Simulation summary

| Compound | Space group | System | Functional | Theoretical band gap [eV] |
|---|---|---|---|---|
| Li2Pt | P6/mmm, #191 | - | WC | 0.00 |
| Ge2Si | C2/m, #12 | (001)-plane biaxial strain: +1% | GW (G₀W₀@PBEsol) | 0.74 |